We ran harmonic transition-state theory on r2SCAN+rVV10//rev-vdW-DF2 on the reaction Ir(CH2CHCHCH2)(Cp)* → Ir(CH2CHCHCH2)* + (Cp)* on Ir(100) (remark: the same calculation in rev-vdW-DF2 missed its lab check on barriers; no saddle was found on the path) and found that its decadic logarithm of the forward rate coefficient in s⁻¹ at 200 °C is 10.1, its decadic logarithm of the forward rate coefficient in s⁻¹ at 300 °C is 10.6, its decadic logarithm of the forward rate coefficient in s⁻¹ at 400 °C is 11.0, its log₁₀(k_−1/s⁻¹), reverse step, per site with θ = 1 for each reacting adsorbate, T = 300 °C is -29.4 and its log10 of the reaction probability per incident gas molecule at 300 °C is 0.0.
When Ga on Si's site next to interstitial Mn in diamond cubic Si (Fd-3m) (charge +1, spin 5/2, about C3v symmetry, nucleus: Ga with 4 Si at 2.33 to 2.49 Å and 1 Mn at 2.47 Å, part of the defect, 2.47 Å from the atom with the most spin) is calculated with r2SCAN on HSE06 geometries, the atomic spin population (Voronoi partitioning) is 0.067 electrons.
When the removal of one surface atom as Rh(g) on Rh(111) surface carrying 1.3 adsorbed fluorine atoms per nm², with no termination before adsorption (periodic surface cell, 0.75 nm² in area) is calculated with r2SCAN+rVV10 (remark: not checked against measurements; an upper bound; its electronic state is in doubt; r2SCAN+rVV10's magnetism here may be an artefact), the energy required for removal at the least strongly held site found, any ligands being taken from the surface is 6.84 eV.
When the etch step NF3(g) → 2 F (each on 1 Al) + NF (on 2 Al and 2 O), with the surface's Al-O formed, and Al-O parted (NF3 breaking its N-F bond) on bare amorphous Al2O3 (1.11 nm² cell) is calculated with rev-vdW-DF2//r2SCAN+rVV10 (remark: not checked against measurements; one patch of a glass that a learned potential made), the initial-state adsorption energy E$_{ad}$ (negative for binding) is -0.37 eV and the energy change on forming the product from the separated reactants is -3.96 eV.
We ran r2SCAN+rVV10 on 4H-SiC(11-20) with 22.4 H per nm² adsorbed onto the initially bare surface (periodic surface cell, 1.07 nm² in area) (remark: a rebuilt layer, which a real surface needn't reach) and found that its mean Bader charge before the modification, lifted surface Si bonded to 3 H of the added atoms is 2.74 e, its ⟨q$_{Bader}$⟩ after modification, lifted surface Si bonded to 3 added H is 2.80 e, its average length of the intact Si–C back bonds before surface modification (lifted surface Si bonded to 3 added H) is 1.775 angstrom and its mean bond length after surface treatment for the retained back bonds to carbon of a lifted surface silicon atom binding 3 added H is 1.886 angstrom.
When a surface Ti atom (bonded to 5 N, and to Si of the adsorbate; level with the adsorbate-free surface's top heavy atom) beside the adsorbed product of the step SiH(NMe2)3 → SiH(NMe2)2* + NMe2* on bare TiN(100) (coverage 0.86 per nm²) is calculated with RPBE ΔSCF on r2SCAN+rVV10 geometries (remark: its lab check passed, but had no case like this; the program warned about the relaxation's electronic state; its calibration, in a metal, may not carry over; the product may have lower forms), the BE(Ti 2p3/2) relative to the Fermi edge with single-line experimental calibration is 454.74 eV.
When an In atom (bonded to 6 O; 2.33 Å from the defect) at an O vacancy with one H 5.5 Å away (charge +1; as H on metal; the missing O was bonded to 1 In and 2 Ga; the metals nearest to the vacant site are Ga at 1.8 Å, Ga at 2.1 Å, In at 2.3 Å, Ga at 2.8 Å and Ga at 3.3 Å) in amorphous In-Ga-Zn-O (In:Ga:Zn = 2:3:1) is calculated with r2SCAN meta-GGA (remark: such values missed their lab check, which had only other elements; a learned potential made the glass; the sign means little, as η is near 1), the quadrupole coupling constant C_Q of ¹¹⁵In is -254 MHz and the quadrupolar asymmetry parameter η$_Q$ is 0.97.
We ran B3LYP-D4/C-PCM with 12 explicit outer waters on aqueous [VF3(OH)(H2O)2]⁻ (octahedral, triplet) and found that its mean length of the V–F bonds is 1.952 angstrom, its V–O(H) bond length (avg.) is 1.912 angstrom, its average vanadium–water bond length is 2.135 angstrom, its number of solute–outer water hydrogen bonds with the solute as donor is 4 and its number of solute–outer water hydrogen bonds with the solute as acceptor is 8.
When the Al–Al complex ($\mathrm{Al_{La}}$–$\mathrm{Al_{La}}$) in hexagonal La$_2$O$_3$ (charge 0, Ci but nearly C2h symmetry) is calculated with PBEsol at r2SCAN's lattice, the mean Al–O bond length over 3 bonds for the other of the two Al atoms in the defect is 1.796 angstrom and the average Al–O bond length over 3 bonds to one of the two Al atoms in the defect is 1.796 angstrom.
When one triplet O2 molecule in amorphous As2Se3 (at one cell's bottleneck, centred 2.22 Å from the nearest atom of the undisturbed glass, closest contact O to As 2.83 Å) is calculated with transition-state theory on r2SCAN+rVV10 (remark: not checked against measurements; a learned potential made the glass; the search can miss sites where the gas takes an electron or reacts; what the saddle joins is unconfirmed; one of the path's saddles is unconfirmed, so the barrier may be too low; the top is approximate, as no saddle converged; uncertain by an order of magnitude or more; a real film may be far more permeable), the log10(P in mol/m/s/Pa) for the given cell, dilute-gas regime, 25 °C is -25.0, the log10(P in mol/m/s/Pa) for the given cell, dilute-gas regime, 200 °C is -21.2 and the log10(P in mol/m/s/Pa) for the given cell, dilute-gas regime, 400 °C is -19.2.
When the reaction NiCp(NO)* → Ni(NO)* + (Cp)* on Ni-terminated δ-Ni2Si(100) (axes b < a < c) precovered with 3.8 Cl per nm² (slab area 1.05 × 10⁻¹⁴ cm² per cell) is calculated with harmonic transition-state theory on RPBE//rev-vdW-DF2 (remark: the barrier may be too high, as the path starts above the reactants' lowest state; the layer rearranges into a higher form than its reference, and a lower one may exist; may be too fast, as any rise to the separated fragments isn't counted), the log10 of the reactive sticking coefficient at 300 °C, neglecting site blocking by the layer is -8.9.
We ran PBEsol on r2SCAN geometries on gallium interstitial in amorphous ZrB$_2$ (inserted into the largest voids, then relaxed, average over sites) (remark: not checked against measurements; a learned potential made the glass) and found that its solution energy referenced to bulk Ga is 0.44 eV.
We ran r2SCAN meta-GGA on Ni solute atom at a CSL interface of Mo(110) and Ru(0001) (A = 1.05 nm² per solute, coincidence lattice of 15:16 surface meshes, azimuthal rotation 24.7°, Ru strained by 3% and 0.9%) (remark: this method missed its lab check; an idealized interface, with no sites tried inside the Ru) and found that its change in Griffith work of interfacial separation per solute atom (Rice-Wang, negative if embrittling), solute on the molybdenum fracture surface is -0.01 eV and its ΔW$_{sep}$ per unit area, solute staying with the Mo slab on separation is 0.00 J m-2.
We ran r2SCAN+rVV10 on a surface Zn atom (bonded to 2 O and 2 F, and to O of the adsorbate; 2.6 Å below the adsorbate-free surface's top heavy atom) beside intact adsorbed acetic acid on fluorinated wurtzite ZnO(10-10), with 11.9 F per nm² (coverage 0.75 per nm²) (remark: the surface is metastable, as it has a lower form) and found that its shortest Zn–O bond length is 1.91 angstrom, its largest bonded Zn–O distance is 2.01 angstrom, its shortest Zn–F bond length is 1.99 angstrom, its largest bonded Zn–F distance is 2.04 angstrom and its interatomic distance of the Zn-O bond (substrate to adsorbate) is 2.18 angstrom.
When a single Ta-for-Si substitution 0.5 Å deep in the Si/Ti-terminated C54-TiSi$_2$(131) slab (a < b < c setting) is calculated with RPBE on rescaled rev-vdW-DF2 geometries (remark: the same calculation in rev-vdW-DF2 missed its lab check on pure metals), the substitutional formation energy E$_{form}$ (Ta supplied by solid tantalum, Si removed to solid silicon) is 0.52 eV and the ΔE$_{seg}$ (this site minus the equivalent site at 4.6 Å depth) is -1.00 eV.
When the reaction AlH(CH3)2* + NiCl2* → AlH(CH3)2Cl* + NiCl* on Al-terminated NiAl(100) is calculated with RPBE//rev-vdW-DF2, the transition-state energy relative to the separately adsorbed reactants is 0.43 eV.
We ran HSE06 on r2SCAN geometries on an O atom (bonded to 1 In, 1 Ga and 1 Zn; 3.73 Å from the defect) at interstitial H (charge +1; as a hydroxyl; nearest metals Ga at 2.3 Å, In at 2.6 Å, Ga at 2.8 Å, Ga at 2.8 Å and Ga at 2.9 Å) in amorphous In-Ga-Zn oxide (In:Ga:Zn = 1:2:1) (remark: such values missed their lab check; a learned potential made the glass) and found that its NQCC C_Q for ¹⁷O is 5.69 MHz.
When gaseous SiH(OMe)3 (name: trimethoxysilane) is calculated with binary-encounter-Bethe (BEB) theory on Hartree-Fock orbitals with an ωB97M-V threshold (remark: not checked against measurements), the total electron-impact ionization cross section at 12 eV is 0.120 Å² and the total electron-impact ionization cross section at 15 eV is 1.05 Å².
When a C atom (bonded to O and W, and to N of the surface; C-O 1.33 Å, C-W 2.22 Å, C-surface N 1.35 Å) of intact adsorbed W(CO)6 on bare AlN(10-10) (coverage 1.08 per nm²) is calculated with r2SCAN on r2SCAN+rVV10 geometries (remark: at best metastable, as a reacted form is lower; a bond of the surface opens), the ground-state Bader charge of C is 1.04 e.
We ran PBEsol ΔSCF on r2SCAN+rVV10 geometries on a C atom (in C12H33HfN4, which has no bond to the surface; bonded to 2 H, N and C; C-N 1.46 Å, C-C 1.51 Å) of reacted Hf(NEtMe)4 (turned into C12H33HfN4 (with H from the slab, with no bond to the surface)) on Ru(0001) surface with a monolayer of hydrogen adsorbed at fcc hollow sites (adsorbate coverage of 0.63 per nm²) (remark: not checked against measurements; other products may be lower; the hole is probably overscreened in this small cell) and found that its core-level C 1s binding-energy shift (relative to C bonded to 2 H, N and C in gaseous Hf(NEtMe)4, after adding the adsorbate-free surface's work function) is 0.14 eV.
When an In atom (bonded to 5 O at 2.05 to 2.22 Å) in amorphous indium-gallium oxide (1:2 In:Ga) (quenched, defect-free, sample ID 4) is calculated with r2SCAN meta-GGA (remark: such values missed their lab check, which had only other elements; a learned potential made the glass), the quadrupole coupling constant C_Q of ¹¹⁵In is -195 MHz and the quadrupolar asymmetry parameter η$_Q$ is 0.57.
When the fourth transition state in the aqueous cleavage of the Si-N bond of Si(NH$_2$)F$_2$-NHSiH$_3$ (a cluster model of silicon nitride) by water (helped by NH$_3$) (3 further explicit waters, etchant at 1 mol/L, associative path; at this point: H transfer) is calculated with B3LYP-D4/C-PCM, the Si–N_LG distance (LG: leaving group) is 1.828 angstrom and the absolute value of the imaginary frequency is 541 cm^-1.
We ran r2SCAN+rVV10//rev-vdW-DF2 on Hf(NH)Br$_4$(ads) → Hf(NH)Br$_3$(ads) + Br(ads) on HfN(100) with mixed Hf/N termination (remark: this method puts whole depositions too far uphill) and found that its reaction energy at infinite separation of the adsorbed species is -0.73 eV.
We ran RPBE ΔSCF on r2SCAN+rVV10 geometries on a surface Cu atom (bonded to 9 Cu, and to In of the adsorbate; level with the adsorbate-free surface's top heavy atom; one of 3 alike) beside intact adsorbed InCp on clean Cu(111) (adsorbate coverage of 1.14 per nm²) (remark: its lab check passed, but had no case like this) and found that its BE(Cu 2p3/2) relative to the Fermi edge with single-line experimental calibration is 932.86 eV and its Cu 2p3/2 CLS relative to the substrate component is 0.05 eV.
When rock salt AlN with C on 4.17% of the anion sites and O on 4.17% of the anion sites (fully relaxed Al$_{48}$C$_2$N$_{44}$O$_2$ supercell) is calculated with r2SCAN meta-GGA (remark: the same calculation in HSE06 missed its lab check), the theoretical energy band gap (counting any defect levels) is 5.09 eV.
When the Na–Na complex ($\mathrm{Na_{Mg}}$–$\mathrm{Na_{Mg}}$) in MgO (Fm-3m) (charge -1, spin 1/2, about C2v symmetry, nucleus: Mg with 6 O at 2.03 to 2.12 Å, 2.05 Å from the atom with the most spin, mean of 2 alike) is calculated with DD-PBE0 on HSE06 geometries (remark: HSE06, which gave the structure, may spread the hole too far), the ²⁵Mg NQCC is -2.63 MHz and the atomic spin population (Voronoi partitioning) is -0.003 electrons.
When the band of the Si-O stretch of OH bonded to Hf and Si (one mode per cell) at the reacting site before the step O-HfCl3* + iPrOH → O-HfCl2(OiPr)* + HCl (earlier: HfCl4 binds at O-H and loses Cl as HCl) on α-cristobalite SiO2(101) with 4.9 single silanols per nm² (1.6 nm² cell) is calculated with rev-vdW-DF2 (remark: such values missed their lab check in r2SCAN+rVV10; less sure, as it couples to atoms that were held), the harmonic wavenumber is 800 cm^-1.
We ran rev-vdW-DF2 on the reaction CH3OH* → CH2OH* + H* on Mo(321) precovered with 10.8 F per nm² (1.11 nm² cell) and found that its r(C···H) of the scissile bond in the transition structure is 1.50 angstrom, its absolute value of the transition-state imaginary frequency, frozen slab is 1029 cm^-1, its net Bader charge of the adsorbate at the transition state is -0.24 e and its zero-point energy correction to the forward activation energy is -0.19 eV.
We ran HSE06 hybrid DFT on Co on Ti's site in anatase TiO2 (I41/amd) (charge +1, spin 1, about Cs symmetry, nucleus: O with 1 Co at 1.77 Å and 2 Ti at 2.01 Å, 1.77 Å from the atom with the most spin) (remark: a lower, rearranged state exists) and found that its p-projected spin magnetization within the atom's PAW sphere is 0.107 electrons.
We ran rev-vdW-DF2 on CC(O)CC(CF3)O adsorbed on Al/Cu-terminated θ-CuAl2(101) (remark: this method missed its lab check) and found that its formation energy ΔE$_f$ with respect to gaseous CH$_4$, H$_2$O, HF and H$_2$ is 7.90 eV.
When the gas-phase abstraction SiCl(CH3)3 + OH → SiCl(CH2)(CH3)2 + H2O is calculated with r2SCAN-D4//ωB97X-D3(BJ) (remark: the same calculation in ωB97M-V missed its lab check on activation energies), the 298 K activation enthalpy for the doublet channel measured from the separated-reactant asymptote is -25.7 kJ/mol.
We ran optB86b-vdW on r2SCAN geometries on vacancy-mediated migration of In in ScAl (Pm-3m) (replacing aluminum, with an aluminum-site vacancy as its partner) (remark: the same calculation in r2SCAN missed its lab check; an upper bound) and found that its activation energy of diffusion at a fixed vacancy concentration is 2.42 eV.